HSE06 hybrid DFT run on interstitial H in amorphous InGaZnO4 of low density (4.75 g/cm³), Fermi level at the conduction band minimum, against ½H2 (remark: a learned potential made the glass; not checked against measurements; some of its traps are shallow in r2SCAN, and may ionise in a larger cell) finished: formation energy spread (1σ) over sites at charge -1 = 0.35 eV
HISS run on missing oxygen atom in amorphous In-Zn oxide with an In-to-Zn atomic ratio of 1:3, E_F at the CBM, referenced to ½O2 (remark: a learned potential made the glass; not checked against measurements) finished: formation energy spread (1σ) over sites at charge +2 = 0.66 eV
HSE06 hybrid DFT run on missing oxygen atom in amorphous In-Ga oxide with an In-to-Ga atomic ratio of 3:1, E_F at the CBM, referenced to ½O2 (remark: a learned potential made the glass; not checked against measurements) finished: formation energy spread (1σ) over sites at charge +2 = 0.58 eV
DD-PBE0 run on substitutional chlorine impurity (Cl_O) in amorphous In-Ga-Zn-O of composition In:Ga:Zn = 1:1:4, E_F = E_C, with ½Cl2 and ½O2 as reference states (remark: a learned potential made the glass; not checked against measurements; some of its traps are shallow in r2SCAN, and may ionise in a larger cell) finished: formation energy spread (1σ) over sites at charge -1 = 0.61 eV
HISS run on H at an O vacancy site in amorphous Ga Zn oxide with Ga and Zn in the atomic ratio 1:5, E_F = E_C, with ½O2 and ½H2 as reference states (remark: a learned potential made the glass; not checked against measurements; some of its traps are shallow in r2SCAN, and may ionise in a larger cell) finished: formation energy spread (1σ) over sites at charge -1 = 0.34 eV
HSE06 (relaxed in HSE06) run on interstitial fluorine in amorphous indium zinc oxide (In:Zn = 1:5), E_F at the CBM, referenced to ½F2 (remark: a learned potential made the glass; not checked against measurements) finished: formation energy spread (1σ) over sites at charge -1 = 0.36 eV
HSE06 hybrid DFT run on N occupying the oxygen site in a-In2O3, E_F = E_C, with ½N2 and ½O2 as reference states (remark: a learned potential made the glass; not checked against measurements, and a related check on crystals missed; a single hole may be bound too weakly) finished: formation energy spread (1σ) over sites at charge 0 = 0.28 eV
HISS run on interstitial F in amorphous In-Ga-Zn oxide (In:Ga:Zn = 3:2:1), Fermi level at the conduction band minimum, against ½F2 (remark: a learned potential made the glass; not checked against measurements) finished: formation energy spread (1σ) over sites at charge -1 = 0.30 eV